Simulation summary

Task: estimate the optB88-vdW result for MnSn2 in I4/mcm (-1.2% biaxial strain in the (110) plane).
Answer: N(E) within ~0.2 eV of EF 0.667 states/eV per atom, spin polarisation in the vicinity of the Fermi level -16.49 % and largest on-site spin moment 2.645 μB
Measurements on unstrained MnSn2 (I4/mcm) find an ordered moment of 2.33 μB (for Mn).

Q: What does PBEsol give for Ti in Pm-3n?
A: The N(E) within ~0.2 eV of EF is 2.417 states/eV per atom, the spin polarisation in the vicinity of the Fermi level is -13.58 % and the largest on-site spin moment is 0.289 μB.